First-principles data

| Crystal | Space group | System | Functional | Remark | ΔE_f [eV] |
|---|---|---|---|---|---|
| trigonal Ca3Cu2Zn2Sb4 | No. 164 | Zn_Sb× (4-fold site), 44-atom cell, from the pure elements | r2SCAN | - | 1.93 |
| hexagonal Ta3GaC2 | No. 194 | V_Ga×, 48-atom cell, from the pure elements | HSE06 | doubtful: it includes the strain energy of another functional's geometry | 3.20 |
| hexagonal Hf2InN | No. 194 | C_i×, 32-atom cell, from the pure elements | r2SCAN+SOC | doubtful: it includes the strain energy of another functional's geometry | 1.45 |
| La2BiO5 | C2 | neutral O interstitial, 32-atom cell, from the pure elements | LDA | doubtful: it includes the strain energy of another functional's geometry | -1.17 |
| HfTaSSe3 | P3m1 | neutral S interstitial, 24-atom cell, from the pure elements | rVV10 | - | 0.94 |
| monoclinic RuCl2Br | No. 9 | V_Ru×, 32-atom cell, from the pure elements | r2SCAN+D3(BJ) | - | 2.18 |
| cubic La4PoTe3 | No. 221 | V_La× (next to 6 Te), 32-atom cell, from the pure elements | PBEsol | doubtful | 1.94 |
| hexagonal Co3PdNi2 | No. 187 | V_Co× (next to 6 Co, 3 Ni and 3 Pd), 54-atom cell, from the pure elements | MACE-MPA-0 (machine-learned potential) | - | 1.37 |
| monoclinic Ba2YZrO6 | No. 12 | Zr_Ba×, 30-atom cell, from the pure elements | r2SCAN+D3(BJ) | doubtful: it includes the strain energy of another functional's geometry | -4.55 |
| tetragonal Sc2IrAl | No. 123 | V_Sc×, 32-atom cell, from the pure elements | vdW-DF2 | doubtful: it includes the strain energy of another functional's geometry | 1.66 |
| tetragonal Sr2Cu4AlGe3 | No. 115 | V_Cu× (site 2 of 3), 30-atom cell, from the pure elements | optB88-vdW | doubtful: it includes the strain energy of another functional's geometry | 0.85 |
| trigonal Zr4Sb2AsP | No. 164 | V_Sb×, 32-atom cell, from the pure elements | r2SCAN | - | 3.54 |
| trigonal HfTaNb | No. 156 | Nb_Ta×, 27-atom cell, from the pure elements | PBEsol | - | -0.08 |
| monoclinic Ni3Au2CuSn2 | No. 6 | Cu_Ni× (site 3 of 3), 32-atom cell, from the pure elements | optB88-vdW | doubtful: it includes the strain energy of another functional's geometry | 0.23 |
| tetragonal YAlSi | No. 109 | Si_Al×, 30-atom cell, from the pure elements | PBEsol | - | 0.27 |
| TaSiC2 | P-4m2 | neutral Si vacancy, 32-atom cell, from the pure elements | HSE06 | doubtful: it includes the strain energy of another functional's geometry | 5.75 |